r2SCAN+rVV10 gives the etch step (*O)2Si(CH3)2 + HCl(g) → (*O)SiCl(CH3)2 + *OH (HCl breaking the Si-O back bond) on a-SiO₂ (4.1 Si-CH₃/nm²) (at the Si that starts bonded to O at 1.64, O at 1.65, C at 1.84 and C at 1.85 Å, whose 1.65 Å bond breaks, 1.45 nm² cell) (remark: one patch of a glass that a learned potential made; one site of one small amorphous model; charges from the smooth valence density) a Σq_Bader (gas-derived atoms, TS) of -0.06 e.